Computed values

Formula & Symmetry & System & Theory & Remark & Result \\
\hline
tetragonal Mg2CoAg & P4/mmm & - & PET-OMat-S (machine-learned potential) & - & polycrystalline shear modulus in the Voigt-Reuss-Hill approximation 34.29 GPa; VRH Young's modulus 89.28 GPa; elastic stiffness c11 109.1 GPa; elastic stiffness c12 59.09 GPa; elastic stiffness c13 65.11 GPa; elastic stiffness c33 83.48 GPa \\
hexagonal SnMoTe4 & P-6m2 & - & PET-OMAD-S (machine-learned potential) & doubtful: it includes the strain energy of another functional's geometry & formation energy from the elements -0.1 eV/atom \\
cubic Ru3HgC & Pm-3m & - & PBE & - & net spin moment 0.1 Bohr magnetons per atom \\
monoclinic Bi2MnFeO6 & P2_1/c & - & r2SCAN & - & net spin moment 0.1 Bohr magnetons per atom \\
SnGeS4 & P2/m & - & PBE+D3(BJ) & - & cell volume per atom 21 Å³ per atom \\
orthorhombic SnSiO4 & Cmmm & under biaxial strain of -1.5% in the (001) plane & revTPSS & - & computed minimum direct band gap 2.409 eV \\
IrPtGeSi & Pm & +3% biaxial strain in the (001) plane & PBEsol & - & D(E) averaged from about 0.2 eV below to about 0.2 eV above EF 0.191 states/eV per atom \\
Mg4MnO5 & I4/mmm & - & rigid-ion Morse (force field) & - & polycrystalline shear modulus in the Voigt-Reuss-Hill approximation 94.93 GPa; VRH Young's modulus 237.4 GPa; elastic stiffness c11 285.9 GPa; elastic stiffness c12 90.79 GPa; elastic stiffness c13 97.48 GPa; elastic stiffness c33 282.5 GPa \\
trigonal Sn2PtS6 & P-3m1 & - & HSE06 & - & computed minimum direct band gap 2.225 eV \\
SrAl2SnO6 & R32 & at 12 GPa & PET-OMAD-S (machine-learned potential) & - & cell volume per atom 10 Å³ per atom \\
β-trigermanium tetranitride & P6_3/m & initialized in the P63/m phase & PBEsol & - & cell volume per atom 12 Å³ per atom \\
Zn2PBr & R3m & -1% biaxial strain in the (0001) plane & PBE+D3(BJ) & - & unit-cell parameter a 3.945 Å; cell parameter along the c axis 20.45 Å; mass per unit volume 4.366 g/cc; mean nearest-neighbour (NN) spacing 2.352 Å; distance from bromine to the closest atom in its first coordination shell 2.628 Å; maximum first-shell bond length around bromine 2.628 Å \\
Ta2VN3 & P-6 & +1.6% uniaxial strain along [1-100] & PBEsol & - & cell volume per atom 11 Å³ per atom \\
plumbous chloride (PbCl2) & - & free-standing 2D crystal & LDA & - & E_vac − E_VBM 7.3 eV \\
orthorhombic IrCo7Si4 & Pmm2 & - & PBEsol & - & formation energy from the elements -0.5 eV/atom \\
monoclinic PbTe3S & Cm & - & r2SCAN & doubtful: it includes the strain energy of another functional's geometry & formation energy from the elements -0.1 eV/atom \\
HfCoPdSi2 & Cmme & - & PET-OMat-S (machine-learned potential) & - & bulk modulus K 170 GPa \\
monoclinic YIn2Al2N5 & Cm & uniaxially strained by +1% along [010] & PBE & - & maximum first-shell bond length around aluminum 1.995 Å; mean lateral strain ε_lat -0.289 % \\
tetragonal LaB12Ge & P4/mmm & - & MACE-MPA-0 (machine-learned potential) & without LO-TO splitting & highest optical phonon frequency at Γ 1261 cm^-1 \\
YFeO3 & P63/mmc & +4.5% biaxial strain in the (0001) plane & HSE06 & not the ground state & net spin moment 1.0 Bohr magnetons per atom \\
Ti3Si3N8 & Pm & - & HSEsol & - & computed minimum direct band gap 3.144 eV \\
TiBiAl2O6 & R32 & - & PBEsol & - & computed energy band gap 0.0 eV \\
hexagonal WMoP2Cl2 & P-6m2 & 3 GPa & PBE+D3(BJ) & - & cell volume per atom 16 Å³ per atom \\
tetragonal Mn6AuGaC2 & P4/mmm & under biaxial strain of +0.5% in the (100) plane & PBE & - & D(EF) 0.614 states/eV per atom; spin polarisation of the electronic states near the Fermi level -54.51 %; largest local magnetic moment (spin contribution) 2.686 Bohr magnetons; strain energy per atom 0.526 meV per atom; average in-plane normal stress (+ tensile, − compressive) 1.461 GPa \\